ωB97M-V//r2SCAN+rVV10 run on β-ZrF4(100), reaction ZrH3* + F* + SiH4(g) → ZrH4* + SiH3F(g) at a top Zr atom (originally bonded to 6 F), 1.54 nm² cell (remark: not checked against measurements) finished: ΔE_rxn for the ligand-uptake step = 0.99 eV